{"compound": "O on N's site with added H near the interface of pseudomorphic Al0.25Ga0.75N on GaN(0001)", "system": "4.2 Å into the GaN from interface 1, the Ga face, (0001), of GaN against Al0.25Ga0.75N", "method": "HSE", "remark": "one site in one model; the passivant doesn't stay bonded at the defect; not checked against measurements", "binding energy (positive if bound) relative to interstitial H 5.3 Å into the GaN (Fermi level at the VBM of GaN) [eV]": -0.36, "binding energy (positive if bound) relative to interstitial H 5.3 Å into the GaN (Fermi level at mid-gap of GaN) [eV]": -0.36, "binding energy (positive if bound) relative to interstitial H 5.3 Å into the GaN (Fermi level at the CBM of GaN) [eV]": 0.74}